Simulation summary

YTaC2 (Pmmn)
functional: r2SCAN
density ρ: 8.26 g/cm³
crystal binding energy relative to isolated atoms: 7.33 eV atom⁻¹
DOS at the Fermi level: 0.072 per eV per atom

aluminum-doped 4H-SiC with a doping concentration of 10^20.2 cm⁻³, grown at 2200 °C and anion share 1
functional: HSE06 defect energies in mass action
log10 p (cm^-3): 19.21
solute supersaturation Δμ: -0.0959 eV